DFT results

When amorphous Zn67W20Ge13 oxide is calculated with r2SCAN+rVV10 (remark: a learned potential made the glass), the electronic dielectric constant is 3.81 and the static dielectric constant is 14.0.
When melt-quenched amorphous (Y2O3)0.235(ZnO)0.444(SiO2)0.321 is calculated with r2SCAN+rVV10 (remark: a learned potential made the glass), the Cahill-Pohl minimum thermal conductivity at 300 K is 0.98 W/(m K), the Cahill-Pohl minimum thermal conductivity at high temperature is 1.1 W/(m K), the longitudinal speed of sound is 5.50 km/s and the transverse speed of sound is 2.81 km/s.
We ran r2SCAN+rVV10 on melt-quenched amorphous Sb31Te37Se32 (remark: a learned potential made the glass) and found that its density is 5.538 g/cm³, its Young's modulus is 21.100 GPa, its mean coordination is 2.575, its mean bond length is 2.766 Å and its formation energy is -0.069 eV/atom.
We ran r2SCAN+rVV10 on melt-quenched amorphous (TiO2)0.549(Ta2O5)0.143(HfO2)0.08(TeO2)0.229 (remark: a learned potential made the glass) and found that its electronic dielectric constant is 4.70 and its static dielectric constant is 21.9.